Simulation summary

We ran DFT-HSE06 on a Ta–Al defect pair (Ta_Hf–Al_Zr) in monoclinic ordered Hf0.5Zr0.5O2 (Pc) (ordered alloy structure) (remark: some electrons of Al_Zr–Ta_Hf(-5) may be the host's own; Al_Zr–Ta_Hf(-5) may not be converged; some electrons of Ta_Hf(-4) may be the host's own) and found that its binding energy (positive if they attract) (Fermi level at the conduction band's bottom) is -0.23 eV.
When the (100) surface of NbCoRuZn (F-43m) (ending in half a plane of NbZn over CoRu) is calculated with DFT-r2SCAN, the work function is 3.77 eV.